Q: What does MACE-MPA-0 (machine-learned potential) give for Cr2PAs (Pmn21) (+3% uniaxial strain along [010])?
A: The average volume per atom is 13.6 Å3/atom.

Task: estimate the EAM (force field) result for Mg3PdAu8 (P-4m2).
Answer: average volume per atom 18.3 Å3/atom